First-principles data

aqueous [ReO₂(O₂)(OH)(H₂O)] complex, roughly octahedral, singlet, ligand bound by 2 O; ligand, in any protonation state: peroxide; ωB97M-V/SMD//B3LYP-D4 with no outer waters; IAO net charge q(Re): 2.25 e; total IAO charge on coordinated O₂: -0.87 e; IAO fragment charge of the hydroxido ligand: -0.32 e; aqua ligand charge (IAO): 0.12 e; mean IAO partial charge per oxo oxygen: -0.58 e; max q_IAO(H): 0.435 e